formula; space group; case; theory; E_surf [J m-2]
Ga2Te3; Cc; (010) surface, 19.3 Å film; PET-MAD-S 1.6 (machine-learned potential); 0.30
rhombohedral Nb2CN(11-20) surface; R-3m; thickness t = 9.5 Å; DFT-PBE; 2.55
cubic AlPdLi2(110) surface; F-43m; thickness t = 8.6 Å; DFT-PBE; 1.00
β-Sn3N4; P63/m; (0001) surface, 3.4 Å film; SevenNet-0 (machine-learned potential); 0.83